rev-vdW-DF2//r2SCAN+rVV10 predicts that initially bare monoclinic HfO2(-111), after replacing 0.8 O per nm² by 2 F each (1.31 nm² cell) has a ΔV_vac relative to the unmodified surface, referenced to the bulk-like potential in the slab interior of 0.05 eV.

rev-vdW-DF2//r2SCAN+rVV10 gives originally adsorbate-free amorphous Al2O3 following oxygen-to-chlorine exchange (2.7 O removed per nm², 2 Cl added per O removed) (simulation cell with a 1.11 nm² cross-section parallel to the surface) (remark: a rebuilt layer, which a real surface needn't reach; one patch of a glass that a learned potential made) a ΔV_vac relative to the unmodified surface, referenced to the bulk-like potential in the slab interior of 0.68 eV.

HSE06//r2SCAN+rVV10 gives hydroxylated bixbyite In2O3(111) (3.4 bridging OH nm⁻²) after exchange of 0.6 OH nm⁻² for F (simulation cell with a 1.78 nm² cross-section parallel to the surface) a ΔV_vac relative to the unmodified surface, referenced to the bulk-like potential in the slab interior of 0.25 eV.

r2SCAN+rVV10 predicts that initially bare Si(100), with buckled dimers (p(2×2)), after adsorbing 3.4 HF per nm² (1.18 nm² cell) (remark: this method missed its lab check on level shifts) has a ΔV_vac relative to the unmodified surface, referenced to the bulk-like potential in the slab interior of 0.36 eV.

rev-vdW-DF2//r2SCAN+rVV10 gives AlN(10-10), with one NH2 on each top Al and one H on each top N, after adsorbing 6.5 HCl per nm² (simulation cell with a 0.93 nm² cross-section parallel to the surface) a ΔV_vac relative to the unmodified surface, referenced to the bulk-like potential in the slab interior of 0.58 eV.

r2SCAN+rVV10 gives initially bare anatase TiO2(101), after replacing 3.4 O per nm² by 2 Br each (1.16 nm² cell) a ΔV_vac relative to the unmodified surface, referenced to the bulk-like potential in the slab interior of 1.10 eV.

HSE06//r2SCAN+rVV10 predicts that Cl-terminated Si0.5Ge0.5(100)-(2×1) (one Cl per dimer atom) after adsorption of 0.8 O atoms/nm² (simulation cell with a 1.23 nm² cross-section parallel to the surface) (remark: a rebuilt layer, which a real surface needn't reach; one random arrangement of the alloy; r2SCAN+rVV10 missed its lab check on level shifts) has a ΔV_vac relative to the unmodified surface, referenced to the bulk-like potential in the slab interior of 0.01 eV.

rev-vdW-DF2//r2SCAN+rVV10 predicts that a rearranged fluorine-terminated β-Ga2O3(010) slab (terminal and bridging F) after HF adsorption at 2.9 molecules nm⁻² (simulation cell with a 1.37 nm² cross-section parallel to the surface) (remark: a rebuilt layer, which a real surface needn't reach) has a ΔV_vac relative to the unmodified surface, referenced to the bulk-like potential in the slab interior of -1.07 eV.

RPBE//r2SCAN+rVV10 predicts that originally adsorbate-free β-Si3N4(10-10) following uptake of 4.5 Cl atoms nm⁻² (simulation cell with a 1.32 nm² cross-section parallel to the surface) (remark: a rebuilt layer, which a real surface needn't reach) has a ΔV_vac relative to the unmodified surface, referenced to the bulk-like potential in the slab interior of 0.23 eV.

HSE06//r2SCAN+rVV10 predicts that the initially bare monoclinic ZrO2 (-111) surface after exchanging 0.8 O nm⁻² for 2 F apiece (simulation cell with a 1.33 nm² cross-section parallel to the surface) has a ΔV_vac relative to the unmodified surface, referenced to the bulk-like potential in the slab interior of 0.07 eV.

HSE06//r2SCAN+rVV10 predicts that the originally bare (10-10) face of wurtzite-type ZnO after uptake of 3.0 HF molecules per square nanometer (simulation cell with a 1.34 nm² cross-section parallel to the surface) has a ΔV_vac relative to the unmodified surface, referenced to the bulk-like potential in the slab interior of 1.21 eV.

RPBE//r2SCAN+rVV10 predicts that F-adsorbed GaN(10-10) (θ = 2.0 F/nm², initially adsorbate-free surface) (simulation cell with a 0.99 nm² cross-section parallel to the surface) has a ΔV_vac relative to the unmodified surface, referenced to the bulk-like potential in the slab interior of 1.28 eV.